First-principles data

Crystal  Symmetry  System  Functional  Remark  Result
β-ZrF₄(100) + 1 ZrF₄ unit  -  added Zr atom (originally bonded to 6 F) carrying 4 OiPr (the surface has 4 F fewer), 1.54 nm² cell  r2SCAN+rVV10  a state may be metastable  Bader charge of the Zr atom 2.67 e; total Bader charge of the ligands -2.32 e; outward displacement of the Zr atom 0.66 Å; length of the Zr atom's shortest bond to the surface 2.18 Å; number of the Zr atom's remaining bonds to the surface 2
galena (lead sulphide)  No. 225  Zr dopant on a Pb site (ZrPb)  r2SCAN+rVV10  -  Bader charge of the Zr atom (defect charge +2) 2.19 e